At the one-shot HSE06 on r²SCAN+rVV10 orbitals and geometries level, a free-standing (100) film of 6 cation layers cut from antipolar orthorhombic (Pbca) HfO2 (indexed on a 10.0 × 5.2 × 5.0 Å cell, with 2 × (O added as a peroxide) on each face per 26 Å² cell) (remark: not checked against measurements) shows a γ_surf (mean of both faces, relative to the crystal and free O2 at 0 K) of 2.33 J/m2, an E_rel w.r.t. monoclinic P21/c bulk and O2(g) at 0 K of 694.6 meV per cation, an energy of the parent bulk crystal relative to the bulk monoclinic (P21/c) phase of 56.9 meV per cation, a peroxide formation energy per added O, referenced to the clean slab and O2 (negative = exothermic) of 0.306 eV and an ionisation potential shift relative to the clean slab (measured from the bulk valence band maximum, averaged over the two faces) of 1.07 eV.

According to LDA on r²SCAN+rVV10 geometries, a slab model of the tetragonal Hf0.5Zr0.5O2 (100) surface (P42/nmc, free-standing, 12 cation layers) (indexed with a = 3.6 Å, b = 3.6 Å, c = 5.2 Å, alternating Hf/Zr layers, no adsorbates) (remark: not checked against measurements; it may have no barrier to the lower form; only metastable) has a γ_surf (mean of both faces) of 1.69 J/m2, a ΔE_tot w.r.t. the bulk P21/c phase of 411.3 meV per cation and an absolute vacuum-level difference between the two surfaces of 0.78 eV.